{"formula": "TaSnSe4", "sg": "P-3m1, trigonal", "case": "neutral vacant Se site (next to 3 Ta), 24-atom supercell, referenced to the pure elements", "xc": "PET-OMAD-S (machine-learned potential)", "remark": "doubtful: it includes the strain energy of another functional's geometry", "E_form [eV]": 2.46}
{"formula": "Mg3CdO4", "sg": "Pm-3m, cubic", "case": "neutral vacant Mg site, 32-atom supercell, referenced to the pure elements", "xc": "PBE+D3(BJ)", "remark": "doubtful: it includes the strain energy of another functional's geometry", "E_form [eV]": 6.27}
{"formula": "silica", "sg": "Pna2_1, orthorhombic", "case": "neutral interstitial O, 24-atom simulation cell, O-rich chemical potentials", "xc": "MACE-MPA-0+D3(BJ) (machine-learned potential)", "E_form [eV]": 1.73}
{"formula": "TiTaAl6", "sg": "Cmmm, orthorhombic", "case": "neutral vacant Al site (site 2 of 3), 32-atom supercell, referenced to the pure elements", "xc": "PET-OMAD-S (machine-learned potential)", "E_form [eV]": 2.29}
{"formula": "InAlN2", "sg": "P3m1, trigonal", "case": "neutral vacant Al site, 36-atom supercell, referenced to the pure elements", "xc": "SevenNet-l3i5+D3(BJ) (machine-learned potential)", "E_form [eV]": 8.91}
{"formula": "Be5ZnO6", "sg": "Cm", "case": "neutral O interstitial, 36-atom cell, from the pure elements", "xc": "LDA", "E_form [eV]": 1.79}
{"formula": "HfSn2GeO8", "sg": "Pm", "case": "neutral Sn vacancy (site 1 of 2), 24-atom cell, from the pure elements", "xc": "MACE-MPA-0+D3(BJ) (machine-learned potential)", "E_form [eV]": 11.75}
{"formula": "Mg4Zn3O7", "sg": "C2/m, monoclinic", "case": "neutral vacant O site (site 4 of 4), 56-atom supercell, referenced to the pure elements", "xc": "GGA-PBE", "E_form [eV]": 4.89}